Calculated properties

We ran r2SCAN+rVV10 on Au8MgSb (space group P4/m, tetragonal) and found that its shear modulus μ is 24.7 GPa and its tensile modulus is 69.9 GPa.

When HfSSe (space group P3m1, trigonal) is calculated with r2SCAN+rVV10, the mass per unit volume is 6.75 g/cm³ and the energy relative to the most stable decomposition products is 2 meV/atom.

When BeIr (space group Pm-3m, cubic) is calculated with PBE, the cell volume per atom is 11.0 Å^3/atom.

When As2Rh4SbSr (space group P4/mmm, tetragonal) (NSP calculation) is calculated with r2SCAN, the cell volume per atom is 19.1 Å^3/atom.